{"compound": "BaCaAuAs₂", "space_group": "C2/m, monoclinic", "system": "no spin", "method": "r2SCAN", "ρ [g/cm3]": 6.53, "cohesive energy per atom [eV atom⁻¹]": 3.71, "density of states at the Fermi level [per eV per atom]": 0.034}